[PBEsol+SOC] Pb3TeO4I2 [C2], neutral point defect I_{Pb} (site 2 of 3), supercell of 30 atoms (remark: doubtful: the moment doesn't fit the electron count, so bands are partly filled on this k-mesh): total magnetization of the cell = 0.656 Bohr magnetons, largest local magnetic moment (spin contribution) = 0.129 Bohr magnetons, largest magnitude of the atomic orbital moment μL = 0.019 Bohr magnetons
[r2SCAN meta-GGA] ScIn2S4 [Imma], neutral point defect Cu_{i}, supercell of 28 atoms: density of states N(E) averaged over approximately EF ± 0.4 eV = 0.271 states/eV per atom
[HSE06 hybrid DFT] ordered In0.2Ga0.8P (100) [I-4m2], 7.8 Å thick: calculated direct band gap = 2.365 eV
[DFT (PBEsol)] MnZrS3 [P21/m]: average volume per atom = 17.8 Å^3/atom